Computed values

| Formula | Space group | Method | Mean free path of electrons at 300 K [nm] |
|---|---|---|---|
| hafnium indium carbide MAX phase | P6_3/mmc | phonons alone in PBEsol, at 300 K | 16.8 |
| GeHfS | P4/nmm | phonons alone in r2SCAN, at 300 K | 19.1 |